Simulation summary

Formula  System  Method  Remark  Result
gaseous GaHEt⁻  anion of: ethylhydridogallium  ωB97M-V//ωB97X-D3(BJ)  -  multiplicity of the electronic ground state 1
gaseous Cu(OtBu)  -  ωB97M-V//PBE0-D3(BJ)  -  ground-state spin multiplicity (2S+1) 1
gaseous Pd(allyl)(NH2)⁺  cation of: (allyl)(amido)palladium  ωB97M-V//ωB97X-D3(BJ)  -  multiplicity of the electronic ground state 2
gaseous Re(OH)3  name: trihydroxorhenium  ωB97M-V//ωB97X-D3(BJ)  -  multiplicity of the electronic ground state 3
gaseous AlMe(OSiMe3)⁻  anion of: methyl(trimethylsiloxo)aluminium  ωB97M-V//ωB97X-D3(BJ)  -  multiplicity of the electronic ground state 1
gaseous MoCl4I  -  ωB97M-V//ωB97X-D3(BJ)  -  ground-state spin multiplicity (2S+1) 2
gaseous AlCl(SH)⁺  cation of: chloro(sulfanyl)aluminium  ωB97M-V//ωB97X-D3(BJ)  -  multiplicity of the electronic ground state 1
gaseous ZrF  name: zirconium monofluoride  ωB97M-V//ωB97X-D3(BJ)  a ground state's spin is unsure  multiplicity of the electronic ground state 2
gaseous Ti(NEtMe)⁻  anion of: (ethylmethylamido)titanium  ωB97M-V//ωB97X-D3(BJ)  -  multiplicity of the electronic ground state 3
gaseous ReI3  name: rhenium triiodide  ωB97M-V//ωB97X-D3(BJ)  -  multiplicity of the electronic ground state 5
gaseous BCl(NEtMe)⁻  anion of: chloro(ethylmethylamido)boron  ωB97M-V//ωB97X-D3(BJ)  -  multiplicity of the electronic ground state 1
gaseous AlMe2(NH3)⁻  anion of: amminedimethylaluminium  ωB97M-V//ωB97X-D3(BJ)  -  multiplicity of the electronic ground state 1
gaseous AlHI⁻  anion of: hydridoiodoaluminium  ωB97M-V//ωB97X-D3(BJ)  -  multiplicity of the electronic ground state 1
gaseous Mo(cod)(CO)⁺  cation of: carbonyl(1,5-cyclooctadiene)molybdenum  ωB97M-V//ωB97X-D3(BJ)  -  multiplicity of the electronic ground state 2
gaseous ZrEt3  -  ωB97M-V//PBE0-D3(BJ)  -  ground-state spin multiplicity (2S+1) 2
gaseous MoOCl(OiPr)  name: chloro(isopropoxo)oxomolybdenum  ωB97M-V//ωB97X-D3(BJ)  -  multiplicity of the electronic ground state 3
gaseous Zr(MeCp)Me(OMe)⁻  anion of: methoxo(methyl)(methylcyclopentadienyl)zirconium  ωB97M-V//ωB97X-D3(BJ)  -  multiplicity of the electronic ground state 1
gaseous OiPr⁺  rearranged, cation of: isopropoxyl radical  ωB97M-V//ωB97X-D3(BJ)  -  multiplicity of the electronic ground state 1
gaseous IrCp(CO)  -  ωB97M-V//ωB97X-D3(BJ)  -  ground-state spin multiplicity (2S+1) 3
gaseous WCl(NH2)  name: amidochlorotungsten  ωB97M-V//ωB97X-D3(BJ)  a ground state's spin is unsure  multiplicity of the electronic ground state 5
gaseous ZrCpH2⁻  anion of: (cyclopentadienyl)dihydridozirconium  ωB97M-V//ωB97X-D3(BJ)  -  multiplicity of the electronic ground state 3
gaseous Mo(cod)(CO)2  name: dicarbonyl(1,5-cyclooctadiene)molybdenum  ωB97M-V//ωB97X-D3(BJ)  -  multiplicity of the electronic ground state 1
gaseous MoHF4  -  ωB97M-V//ωB97X-D3(BJ)  -  ground-state spin multiplicity (2S+1) 2
gaseous LuMe2⁻  anion of: dimethyllutetium  ωB97M-V//ωB97X-D3(BJ)  -  multiplicity of the electronic ground state 1